| formula | space group | case | functional | ionization potential [eV] |
|---|---|---|---|---|
| (010) Ag2CdSiS3Se surface | Cm, no. 8 | 11.7 Å film | DFT-HSE06 | 6.5 |
| (100) AgCuAl2Se4 surface | I-42m, no. 121 | 14.0 Å film | DFT-PBEsol | 5.5 |
| BaTiF6 | R-3m | (11-20) surface, 14.8 Å film | DFT-r2SCAN | 9.5 |
| NaPrTiO4 | P4/nmm | (100) surface, 3.7 Å film | DFT-PBEsol | 2.8 |
| (010) Cd4ZnS3Se2 surface | Cm, no. 8 | 8.2 Å film | DFT-r2SCAN | 6.1 |
| (010) K2S2O5 surface | P21/m, no. 11 | 6.1 Å film | DFT (LDA) | 5.6 |
| (101) BaAl2Te4 surface | P4/nbm, no. 125 | 7.8 Å film | DFT-HSE06 | 5.8 |
| (010) Rb2Cu2ZrS4 surface | C2/m, no. 12 | 5.7 Å film | DFT (LDA) | 3.3 |